Calculated properties

loss of one H atom from adsorbed CH2C(O)CC(C)O to the Mo(321) surface, leaving CHC(O)CC(C)O* and H*
functional: r2SCAN+rVV10//rev-vdW-DF2
remark: not checked against measurements
reaction energy at infinite separation of the adsorbed species: -0.66 eV